Calculated properties

- m-Hf₀.₅Zr₀.₅O₂ (space group P21/c) with substitutional La at 12.5% and Ge at 6.25% of cation sites plus charge-compensating vacancies at 3.12% of O sites, zero external stress, random alloy modelled by one Hf₁₃Zr₁₃La₄Ge₂O₆₂ SQS: DFT-HSE06 (remark: not checked against measurements) shortest pseudocubic lattice parameter 5.188 Å, second-longest pseudocubic lattice parameter 5.202 Å, longest pseudocubic axis 5.345 Å
- tetragonal (P42/nmc) ZrO2 with Gd on 6.25% of the cation sites, Ge on 3.12% of the cation sites and compensating vacancies on 1.56% of the O sites, stress-free, one quasi-random Zr29Gd2GeO63 cell: r2SCAN+rVV10 (remark: not checked against measurements) shortest pseudocubic lattice parameter 5.106 Å, second-longest pseudocubic lattice parameter 5.106 Å, longest pseudocubic axis 5.175 Å
- calcium-doped monoclinic Hf₀.₅Zr₀.₅O₂, S.G. P21/c, 3.12% cation-site doping, O-site vacancies 1.56% compensating and 1.56% uncompensated, zero external stress, random alloy modelled by one Zr₁₆Hf₁₅CaO₆₂ SQS: DFT (LDA) (remark: not checked against measurements) shortest pseudocubic lattice parameter 5.075 Å, second-longest pseudocubic lattice parameter 5.161 Å, longest pseudocubic axis 5.236 Å
- Y-doped antipolar orthorhombic Pbca Hf₀.₅Zr₀.₅O₂ with 6.25% Y on the cation sites and 1.56% charge-compensating O vacancies on the O sites, coherent with the (111) plane of the polar phase at +2% biaxial strain, in its own most stable orientation, one SQS supercell (Hf₁₅Zr₁₅Y₂O₆₃): r2SCAN+rVV10 (remark: not checked against measurements) shortest pseudocubic lattice parameter 5.079 Å, second-longest pseudocubic lattice parameter 5.133 Å, longest pseudocubic axis 5.289 Å
- monoclinic (P21/c) ZrO2 with Sc on 12.5% of the cation sites and compensating vacancies on 3.12% of the O sites, stress-free, one quasi-random Zr28Sc4O62 cell: DFT (LDA) (remark: not checked against measurements) shortest pseudocubic lattice parameter 5.102 Å, second-longest pseudocubic lattice parameter 5.152 Å, longest pseudocubic axis 5.241 Å
- t-ZrO₂:Sc (P42/nmc) with 6.25% Sc on the cation sublattice and 1.56% charge-compensating V_O on the O sublattice, coherent with the (111) plane of the polar phase at +3% biaxial strain, in its own most stable orientation, one SQS supercell (Zr₃₀Sc₂O₆₃): DFT-r2SCAN (remark: not checked against measurements; the tetragonal cell is distorted, and is tetragonal only on average) shortest pseudocubic lattice parameter 5.142 Å, second-longest pseudocubic lattice parameter 5.153 Å, longest pseudocubic axis 5.272 Å
- Hf₀.₅Zr₀.₅O₂ (polar orthorhombic Pca2₁) doped with Gd on 6.25% of the cation sublattice and charge-balanced by vacancies on 1.56% of O sites, coherent with the (001) plane of the polar phase at +3% biaxial strain, in its own most stable orientation, one SQS supercell (Hf₁₅Zr₁₅Gd₂O₆₃): r2SCAN+rVV10 (remark: not checked against measurements) shortest pseudocubic lattice parameter 4.970 Å, second-longest pseudocubic lattice parameter 5.210 Å, longest pseudocubic axis 5.427 Å
- orthorhombic Hf₀.₅Zr₀.₅O₂ (space group Pbca, antipolar), coherent with the (111) plane of the polar phase at +2% biaxial strain, in its own most stable orientation, one SQS supercell (Hf₁₆Zr₁₆O₆₄): DFT-PBEsol (remark: not checked against measurements) shortest pseudocubic lattice parameter 5.061 Å, second-longest pseudocubic lattice parameter 5.095 Å, longest pseudocubic axis 5.278 Å
- m-Hf₀.₅Zr₀.₅O₂ (space group P21/c) with substitutional Al at 3.12% and Ga at 3.12% of cation sites plus charge-compensating vacancies at 1.56% of O sites, zero external stress, random alloy modelled by one Hf₁₅Zr₁₅AlGaO₆₃ SQS: DFT-r2SCAN (remark: not checked against measurements) shortest pseudocubic lattice parameter 5.131 Å, second-longest pseudocubic lattice parameter 5.163 Å, longest pseudocubic axis 5.319 Å
- orthorhombic antipolar HfO₂ (space group No. 61, Pbca) containing tellurium on 6.25% of its cation sites, zero external stress, random alloy modelled by one Hf₃₀Te₂O₆₄ SQS: DFT-r2SCAN (remark: not checked against measurements) shortest pseudocubic lattice parameter 5.027 Å, second-longest pseudocubic lattice parameter 5.084 Å, longest pseudocubic axis 5.246 Å
- Ca-doped antipolar orthorhombic Pbca ZrO₂ with 3.12% Ca on the cation sites and 1.56% charge-compensating O vacancies on the O sites, coherent with the (001) plane of the polar phase at +3% biaxial strain, in its own most stable orientation, one SQS supercell (Zr₃₁CaO₆₃): DFT (LDA) (remark: not checked against measurements) shortest pseudocubic lattice parameter 4.867 Å, second-longest pseudocubic lattice parameter 5.171 Å, longest pseudocubic axis 5.370 Å
- tetragonal (P42/nmc) ZrO₂ doped with 6.25 at.% Ti (cation basis), coherent with the (111) plane of the polar phase at -3% biaxial strain, in its own most stable orientation, one SQS supercell (Zr₃₀Ti₂O₆₄): DFT-r2SCAN (remark: not checked against measurements; the tetragonal cell is distorted, and is tetragonal only on average) shortest pseudocubic lattice parameter 5.102 Å, second-longest pseudocubic lattice parameter 5.112 Å, longest pseudocubic axis 5.336 Å
- t-ZrO₂:Cd (P42/nmc) with 9.38% Cd on the cation sublattice and 4.69% charge-compensating V_O on the O sublattice, zero external stress, random alloy modelled by one Zr₂₉Cd₃O₆₁ SQS: DFT (LDA) (remark: not checked against measurements; the tetragonal cell is distorted, and is tetragonal only on average) shortest pseudocubic lattice parameter 5.048 Å, second-longest pseudocubic lattice parameter 5.072 Å, longest pseudocubic axis 5.081 Å
- non-polar orthorhombic (Pbcn) Hf0.5Zr0.5O2 with Sn on 12.5% of the cation sites, stress-free, one quasi-random Hf14Zr14Sn4O64 cell: DFT-r2SCAN (remark: not checked against measurements) shortest pseudocubic lattice parameter 4.931 Å, second-longest pseudocubic lattice parameter 5.223 Å, longest pseudocubic axis 5.725 Å
- Sr-doped monoclinic HfO₂ (P21/c) with Sr on 3.12% of cation sites and charge-compensating vacancies on 1.56% of O sites, coherent with the (111) plane of the polar phase at 0% biaxial strain, in its own most stable orientation, one SQS supercell (Hf₃₁SrO₆₃): DFT-PBEsol (remark: not checked against measurements; the monoclinic phase is strongly distorted) shortest pseudocubic lattice parameter 5.061 Å, second-longest pseudocubic lattice parameter 5.161 Å, longest pseudocubic axis 5.401 Å
- polar orthorhombic (Pca21) Hf0.5Zr0.5O2 with Mg on 3.12% of the cation sites and compensating vacancies on 1.56% of the O sites, clamped to the polar phase's (001) plane at -2% biaxial strain, in its own lowest orientation, one quasi-random Zr16Hf15MgO63 cell: DFT (LDA) (remark: not checked against measurements) shortest pseudocubic lattice parameter 4.896 Å, second-longest pseudocubic lattice parameter 5.084 Å, longest pseudocubic axis 5.212 Å
- Sc-doped antipolar orthorhombic Pbca Hf₀.₅Zr₀.₅O₂ with 6.25% Sc on the cation sites and 1.56% charge-compensating O vacancies on the O sites, coherent with the (111) plane of the polar phase at -3% biaxial strain, in its own most stable orientation, one SQS supercell (Hf₁₅Zr₁₅Sc₂O₆₃): DFT-PBEsol (remark: not checked against measurements) shortest pseudocubic lattice parameter 4.964 Å, second-longest pseudocubic lattice parameter 5.016 Å, longest pseudocubic axis 5.166 Å
- orthorhombic antipolar ZrO₂ (space group No. 61, Pbca) containing gallium on 3.12% and tantalum on 3.12% of its cation sites, zero external stress, random alloy modelled by one Zr₃₀GaTaO₆₄ SQS: DFT-PBEsol (remark: not checked against measurements) shortest pseudocubic lattice parameter 5.012 Å, second-longest pseudocubic lattice parameter 5.061 Å, longest pseudocubic axis 5.233 Å
- ZrO₂:Al,F (P21/c monoclinic) with 3.12% cation-site Al and 1.56% anion-site F, zero external stress, random alloy modelled by one Zr₃₁AlO₆₃F SQS: DFT-PBEsol (remark: not checked against measurements) shortest pseudocubic lattice parameter 5.125 Å, second-longest pseudocubic lattice parameter 5.186 Å, longest pseudocubic axis 5.311 Å
- tetragonal (P42/nmc) Hf₀.₅Zr₀.₅O₂ co-doped with 6.25 at.% Y and 6.25 at.% Ta (cation basis), coherent with the (001) plane of the polar phase at -2% biaxial strain, in its own most stable orientation, one SQS supercell (Hf₁₄Zr₁₄Y₂Ta₂O₆₄): DFT-r2SCAN (remark: not checked against measurements; the tetragonal cell is distorted, and is tetragonal only on average) shortest pseudocubic lattice parameter 4.960 Å, second-longest pseudocubic lattice parameter 5.167 Å, longest pseudocubic axis 5.314 Å
- t-ZrO₂:Pb (P42/nmc) with 6.25% Pb on the cation sublattice and 3.12% charge-compensating V_O on the O sublattice, zero external stress, random alloy modelled by one Zr₃₀Pb₂O₆₂ SQS: DFT-r2SCAN (remark: not checked against measurements) shortest pseudocubic lattice parameter 5.126 Å, second-longest pseudocubic lattice parameter 5.175 Å, longest pseudocubic axis 5.175 Å
- tetragonal (P42/nmc) ZrO₂ co-doped with 3.12 at.% Y and 3.12 at.% V (cation basis), zero external stress, random alloy modelled by one Zr₃₀YVO₆₄ SQS: DFT-r2SCAN (remark: not checked against measurements) shortest pseudocubic lattice parameter 5.098 Å, second-longest pseudocubic lattice parameter 5.103 Å, longest pseudocubic axis 5.226 Å
- antipolar orthorhombic HfO₂ (space group Pbca) in which lanthanum substitutes for 6.25% of the cations and fluorine for 3.12% of the anions, zero external stress, random alloy modelled by one Hf₃₀La₂O₆₂F₂ SQS: r2SCAN+rVV10 (remark: not checked against measurements) shortest pseudocubic lattice parameter 5.042 Å, second-longest pseudocubic lattice parameter 5.100 Å, longest pseudocubic axis 5.245 Å
- tin-doped HfO₂ in the non-polar orthorhombic Pbcn structure, with Sn on 3.12% of cation sites and uncompensated V_O on 1.56% of O sites, zero external stress, random alloy modelled by one Hf₃₁SnO₆₃ SQS: r2SCAN+rVV10 (remark: not checked against measurements) shortest pseudocubic lattice parameter 4.904 Å, second-longest pseudocubic lattice parameter 5.199 Å, longest pseudocubic axis 5.703 Å